Simulation summary

Within HSE06, the F–H complex (F$_\text{O}$–H$_\text{i}$) in hafnia (space group Pca2$_1$, No. 29) is found to have an E$_{bind}$ for F$_\text{O}$ (q = +1) + H$_\text{i}$ (q = +1) ⇌ (F$_\text{O}$-H$_\text{i}$) (q = +2) (> 0 is attractive) of -0.10 eV, an E$_{bind}$ for F$_\text{O}$ (q = +1) + H$_\text{i}$ (q = -1) ⇌ (F$_\text{O}$-H$_\text{i}$) (q = 0) (> 0 is attractive) of 0.38 eV and an E$_{bind}$ for F$_\text{O}$ (q = -1) + H$_\text{i}$ (q = -1) ⇌ (F$_\text{O}$-H$_\text{i}$) (q = -2) (> 0 is attractive) of 0.73 eV.